Computed values

At the r²SCAN ΔSCF on r²SCAN+rVV10 geometries level, a surface W atom (bonded to 10 W, and to N of the adsorbate; 0.1 Å above the adsorbate-free surface's top heavy atom) beside intact adsorbed SiMe3(NMe2) on clean W(110) surface (surface coverage 0.88 nm⁻²) (remark: its lab check passed, but had no case like this) shows a core-level W 4f7/2 binding energy (from the Fermi level, calibrated to one measured line) of 31.29 eV, a core-level W 4f7/2 binding-energy shift (relative to the substrate's own line) of -0.10 eV, an initial-state part of the W 4f7/2 shift (relative to the substrate's own line) of 0.09 eV and a final-state (screening) part of the W 4f7/2 shift (relative to the substrate's own line) of -0.19 eV.